Q: What does SG4 give for Cu4Hg2Ge2Te3S5 [No. 6] (remark: doubtful: it includes the strain energy of another functional's geometry)?
A: The energy of mixing from Cu2HgGeS4 and Cu2HgGeTe4 in the Pmn21 structure is 38.02 meV/atom.

Task: estimate the HSE12 result for Fe(Pt) in platinum ditelluride (PtTe2) [No. 164] (1 of 9 replaced).
Answer: density of states within about 0.4 eV of the Fermi level 0.161 states/eV per atom

Q: What does DFT (PBEsol) give for Sn(Co) in C15 NbCo2 [No. 227] (1 of 16 replaced)?
A: The density of states within about 0.4 eV of the Fermi level is 1.446 states/eV per atom.

Task: estimate the r2SCAN+D3(BJ) result for a (10-10)-oriented surface of Cu11Al [No. 189] (3.8 Å thick film).
Answer: surface energy 2.3 J/m²

Task: estimate the DFT (PBEsol) result for a (10-10)-oriented surface of CaY2Ag6 [No. 191] (7.0 Å thick film).
Answer: surface energy 1.2 J/m²

Task: estimate the TM result for Sr8MgIn2 [Immm].
Answer: density of states within about 0.4 eV of the Fermi level 0.920 states/eV per atom

Q: What does r2SCAN+rVV10 give for Au(Ni) (site 2 of 5) in TiNi12Sb3 [No. 123] (Au doping level: 8.33%)?
A: The density of states within about 0.4 eV of the Fermi level is 0.720 states/eV per atom.

Task: estimate the r2SCAN+rVV10 result for ordered Sn0.5Si0.5O2 [No. 65].
Answer: calculated smallest direct gap 2.924 eV